DFT results

ordered Hg<sub>0.5</sub>Zn<sub>0.5</sub>S (P3m1), Hg-site In (In<sub>Hg</sub>) (site 2 of 3), 1 in every 9 substituted by PET-OMat-S (machine-learned potential) → substitution energy -0.77 eV